crystal, space group, system, theory, remark, result
amorphous In-Ga-Zn oxide (In:Ga:Zn = 1:3:2), -, "Zn atom (bonded to 5 O at 1.88 to 2.13 Å), defect-free, quenched sample 4", HSE06 on r²SCAN geometries, such values missed their lab check; a learned potential made the glass, nuclear quadrupole coupling constant C_Q of ⁶⁷Zn -17.3 MHz
Pca21-phase Hf0.5Zr0.5O2 doped with 6.25% Gd and 3.12% Ge (cation-site basis) and containing 1.56% compensating O vacancies (O-site basis), -, "zero external stress, random alloy modelled by one Zr15Hf14Gd2GeO63 SQS", HSE06 on r²SCAN+rVV10 geometries, not checked against measurements; 4f levels left out, calculated VBM–CBM gap (counting any defect levels) 5.22 eV
H at a (11-22)[1-100] STGB in hcp Ru, -, "interstitial solute, 4.23×10¹⁴ atoms/cm²", PBEsol + Landauer transport, the same calculation in r2SCAN missed its lab check on pure metals' clean boundaries; may not be converged, increase in resistance-area product over the clean boundary 0.005 fΩ m²; resistance-area product 0.399 fΩ m²; R̄ 40.0 %; ballistic Landauer conductance per unit area 1.003 ×10¹⁵ S/m²
rhenium (Re), P63/mmc, Ru_Re center, PBEsol on r²SCAN geometries, not checked against measurements, "dissolution energy of Ru, referenced to bulk Ru -0.21 eV"
OH-terminated α-cristobalite SiO2(101) with 4.9 single Si-OH groups per nm², -, "band of the symmetric C-H stretch of CH3 bonded to O (one mode per cell) at the reacting site after the step O-H* + Hf(MeCp)2Me(OMe) → O-Hf(MeCp)2(OMe)* + CH4, 1.6 nm² supercell", PBEsol, not checked against measurements; the product may have lower forms, IR band intensity per simulation cell (electric field along the surface normal) 20 km/mol
Si(001)-(2×1) surface covered with adsorbed hydrogen, -, "band of the twist of GeH2 bonded to two Si (mixed with the wag of GeH2 bonded to two Si; one mode per cell) at the reacting site before the step H* + H* → H2(g) (with both atoms from the first of two neighbouring top atoms that aren't dimerised (SiH-H and GeH-H); each site atom also has an outer H), 2.4 nm² supercell", PBEsol, "not checked against measurements; rough, from few k-points", IR intensity per cell summed over both in-plane directions 230 km/mol
melt-quenched amorphous InGaZnO4 (quench rate 270 K/ps), -, "O atom (neighbours Ga at 1.84 Å (which has 4 O), In at 2.07 Å (5 O), In at 2.17 Å (5 O)), melt-quench model no. 1, without defects, 1 eV smearing, energy calibration from the experimental ZnO peak position", r²SCAN with half a core hole, such values missed their lab check; a learned potential made the glass, energy of the 5th of 5 peaks in the oxygen K-edge X-ray absorption spectrum 543.9 eV
near-interface oxygen vacancy in a-HfO2/a-InGaZnO4, -, "1.1 Å into the amorphous HfO2 from interface 1, total charge +1, reaction: H in the O vacancy → the vacancy + H on a nearby anion", r2SCAN, one path at one site in one model; may include a change elsewhere in the stack; not checked against measurements, forward activation energy 2.65 eV
the aqueous cleavage of the Ge-O bond of Ge(OH)F2-OGe(OH)3 (a cluster model of GeO2) by OH⁻, -, "3 further explicit waters, etchant at 1 mol/L, associative path", r²SCAN-D4/SMD//B3LYP-D4, this method missed its lab check; the change with temperature is unreliable, "log₁₀(k_TST/s⁻¹) per bond (80 °C, [etchant] = 1 M) 5.7"
bare Cu(111), -, "C atom (bonded to 3 H and Si; one of 2 alike) of intact adsorbed SiMe2(NMe2)2, coverage 1.14 per nm²", r²SCAN on r²SCAN+rVV10 geometries, the hole is probably overscreened in this small cell, "final-state Bader charge of C, including the core-hole charge -1.46 e; core-hole-induced increase in the adsorbate's Bader electron count (overestimates CT) 0.43"
carbon (C), Fd-3m, "As_C-H_i pair, trigonal C_3v center, charge q = 0", r2SCAN, -, length of the defect's H-As bond 1.436 Å; net spin magnetic moment 0 Bohr magnetons
CH4 on bare tetragonal rutile SnO2(110), -, "not dissociated, surface concentration 0.78E14 cm-2", r²SCAN+rVV10, -, "total Bader charge summed over the adsorbate atoms, net of nuclear charge 0.04 e; vacuum level shift ΔE_vac due to adsorption -0.30 eV"
gas-phase dissociation GeHEt⁻ → GeH⁻ + C2H5, -, -, ωB97M-V//ωB97X-D3(BJ), not checked against measurements, 0 K dissociation energy 2.21 eV
clean W(110), -, "reaction [C4H7O]* + Mo(PhEt)2 → [C4H7O]Mo(PhEt)* + PhEt (Mo(PhEt)2 = bis(ethylbenzene)molybdenum) at a full inhibitor layer of butanal (bound by butanal → C4H7O* + ½ H2; 4.0 per nm²), lateral cell area 1.48 nm², under 10 Pa of gas", transition-state theory on optB88-vdW//r²SCAN+rVV10, "not checked against measurements; a structure isn't fully relaxed; from a constrained structure, not a true saddle; with estimated vibrations", "log10 of the first-order rate constant for reaction of the adsorbed species, in s⁻¹, at 250 °C -5.8"
"aqueous NbO(OH)2-ONbO(OH)2 + HF reaction (Nb–O cleavage, Nb2O5 cluster model)", -, "+3 explicit H₂O, c(etchant) = 1 mol/L, metal first coordinates the entering group, alternative to the most favorable path found", ωB97M-V/C-PCM//B3LYP-D4, "this method missed its lab check; rough, as a constrained structure stands in for a saddle; the metal has fewer neighbors than in many solids, so may react far more easily than its film; the metal may hold too few waters; ωB97M-V's barriers on metals are below measured ones; forms with a further bridge, which can be much lower, were left out", maximum Gibbs energy rise from the reactants or any minimum to a later transition state at 25 °C 93.6 kJ/mol
CH3CCHCCH(ads) → CH3CCHC(ads) + CH(ads) on mixed-terminated (Ni/Si) NiSi(111), -, -, RPBE//rev-vdW-DF2, not checked against measurements, energy of reaction with all species adsorbed separately 0.21 eV
amorphous In-Ga-Zn oxide (In:Ga:Zn = 5:1:6), -, "Zn atom (bonded to 5 O; 3.92 Å from the defect) at an O vacancy holding one H (charge +1; as H on metal; the missing O was bonded to 1 In, 1 Ga and 2 Zn; nearest metals Ga at 1.8 Å, Zn at 2.0 Å, In at 2.1 Å, Zn at 2.7 Å and Zn at 3.0 Å)", LAK on r²SCAN geometries, such values missed their lab check; a learned potential made the glass, nuclear quadrupole coupling constant C_Q of ⁶⁷Zn 22.1 MHz
the gas-phase dissociation Ge(hmds) → Ge + hmds, -, hmds: bis(trimethylsilyl)amido, B2GP-PLYP-D3(BJ)//ωB97X-D3(BJ), not checked against measurements; an atom's spin-orbit lowering may be too small, ΔE_diss(0 K) 3.94 eV
"Hf0.5Zr0.5O2 with the monoclinic P21/c structure, Ga acceptors on 6.25% of the cation sublattice, O-site vacancies (1.56%) providing charge compensation", -, "lattice-matched to the polar phase's (001) plane under 0% biaxial strain, own minimum-energy orientation, cation disorder from a single Hf15Zr15Ga2O63 SQS", PBEsol, not checked against measurements, ΔE relative to the polar Pca2_1 film -41.8 meV per formula unit
bare TiN(100), -, "bis(tert-butylimido)bis(dimethylamido)molybdenum adsorbed on a full inhibitor layer of butylphosphonic acid (bound by BuPO3H2 → PC4H10O3* + ½ H2; 5.6 per nm²), 1.78 nm² cell, gas at 10 Pa", transition-state theory on r²SCAN+rVV10, not checked against measurements; its electronic state is in doubt; with estimated vibrations, "log10 θeq of the intact molecule at 250 °C, neglecting reactions -11.0"
amorphous Ga-Zn oxide (Ga:Zn = 1:5), -, "Zn atom (with a share of the trapped electrons; neighbours O at 1.92, 2.01 and 2.16 Å; nearest metal Ga at 2.39 Å; 2.51 Å from the defect) at interstitial H (charge -1; as a hydroxyl; nearest metals Ga at 2.4 Å, Zn at 2.5 Å, Zn at 2.5 Å, Zn at 2.6 Å and Zn at 3.0 Å)", r²SCAN ΔSCF, "not checked against measurements; a learned potential made the glass; it may ionize in a larger cell; metals trap two of the electrons, and in HSE06 such forms are almost never as stable as charge +1; includes a lasting rearrangement of the glass; without the cell's charged background, about 0.2 eV higher per unit of positive charge", Zn 2p core-level binding energy shift relative to the Zn average in the defect-free film -0.21 eV
an isolated pair of neutral P and Se atoms, -, "lowest electronic state found, relative to the separate atoms", scalar-relativistic PBE0, not checked against measurements, E_int at R = 0.2 Å 9611.2 eV; E_int at R = 0.25 Å 5968.8 eV; E_int at R = 0.3 Å 3865.9 eV; E_int at R = 0.35 Å 2624.0 eV; E_int at R = 0.4 Å 1862.0 eV; E_int at R = 0.45 Å 1372.2 eV
amorphous In-Ga-Zn-O (In:Ga:Zn = 10:1:1), -, "In atom (bonded to 6 O; to 5 O without the defect; 2.72 Å from the defect) at interstitial H (charge +1; as a hydroxyl; nearest metals Zn at 2.2 Å, In at 2.5 Å, In at 2.6 Å, In at 2.7 Å and In at 2.9 Å)", LAK on r²SCAN geometries, "such values missed their lab check, which had only other elements; a learned potential made the glass", QCC C_Q for In-115 -157 MHz
reaction BaH2(g) + e⁻ → BaH(g) + H⁻(g), -, -, ωB97M-V//ωB97X-D3(BJ), not checked against measurements, 0 K thermochemical threshold energy 1.78 eV
the reaction cyclo[C(CH2CH3)(SiH2)CHCHCHCH]* → (EtCp)* + SiH2* on Si-terminated IrSi(011) (axes b < a < c), -, -, optB88-vdW//rev-vdW-DF2, the same calculation in rev-vdW-DF2 missed its lab check, activation energy from the adsorbed reactant 1.04 eV
fully strained (unrelaxed in-plane) epitaxial Ni layer on W(110), -, 1 atomic layer, r²SCAN+rVV10, -, "work function 4.33 eV; shortest adlayer–W(substrate) interatomic distance, first adlayer 2.42 Å; Bader charge per atom in the first layer -0.28 e; magnitude of the Hirshfeld spin population N↑ − N↓ per atom in the top layer 0.00 Bohr magnetons; Ed − EF of the surface layer -1.52 eV"
monoclinic hafnia, P21/c, "Se_O center, O site with Hf coordination number 3 and average bond distance 2.08 Å, supercell moment 1 μB for charge +1, 0 μB for charge 0", DD-r²SCAN, "it has rearranged away from the named sites; one charge is never the lowest (negative U); the host also self-traps holes; from an extrapolated curve; such barriers missed their lab check, and real ones can be far lower", classical barrier for hole capture at charge state 0 (configuration-coordinate diagram) 0.70 eV
dissociation of adsorbed MoO(OH)Br2 into adsorbed MoO2Br2 and H on Mo(110), -, -, harmonic transition-state theory on rev-vdW-DF2, this method missed its lab check on barriers, "lg(k_fwd/s⁻¹) at 200 °C 9.5; lg(k_fwd/s⁻¹) at 300 °C 10.2; lg(k_fwd/s⁻¹) at 400 °C 10.6; common logarithm of the rate constant of the back reaction in s⁻¹ per site, at 300 °C and unit coverages 0.1"
zinc-blende ZnTe, -, "Ta_Zn center, under the most favourable growth conditions for the dopant, Δμ_Ta = -0.09 eV and Δμ_Zn = -0.43 eV relative to the elemental phases", r²SCAN+rVV10 with HSE06 band edges, not checked against measurements, formation energy in the +2 charge state with the Fermi level at the valence band maximum 1.23 eV; formation energy in the +1 charge state with the Fermi level at the valence band maximum 1.47 eV; formation energy in the 0 charge state with the Fermi level at the valence band maximum 3.13 eV; formation energy in the -1 charge state with the Fermi level at the valence band maximum 5.04 eV; formation energy in the -2 charge state with the Fermi level at the valence band maximum 7.48 eV; formation energy in the -3 charge state with the Fermi level at the valence band maximum 10.64 eV
CsCl-type RhAl(110) roughened by a compact island of about half a monolayer of its own atoms, -, in-plane cell area 100 Å², LAK + Boltzmann transport, the same calculation in r2SCAN missed its lab check on pure metals; a wider cell would probably scatter more, "non-specularity 1 − p of electron scattering (0 if specular) 0.501; resistivity increase due to surface scattering times film thickness, per surface, for thick films, averaged over the direction of current flow 14.68 μΩ cm nm; (ρ_film − ρ0)·t/2 for a thick film with two identical surfaces, j ∥ [001] 20.53 μΩ cm nm; (ρ_film − ρ0)·t/2 for a thick film with two identical surfaces, j ∥ [1-10] 8.69 μΩ cm nm"
MoP, P-6m2, "free-standing 0.8 nm thick (0001) film, 5 atomic layers, both faces Mo-terminated, 300 K, current along [11-20]", r2SCAN, "not checked against measurements; magnetic here, unlike the bulk, perhaps spuriously; functionals differ widely on its moments", ballistic conductance per unit width at E − EF = -0.2 eV 9.40 G₀/nm; ballistic conductance per unit width at E − EF = -0.1 eV 8.82 G₀/nm; ballistic conductance per unit width at E − EF = +0.1 eV 6.40 G₀/nm; ballistic conductance per unit width at E − EF = +0.2 eV 7.28 G₀/nm
SiClCH3 adsorbed on the Co/Si termination of CoSi(100), -, -, RPBE//rev-vdW-DF2, the same calculation in rev-vdW-DF2 missed its lab check, "E_form using CH4, SiH4, HCl and H2 gases as references -0.65 eV"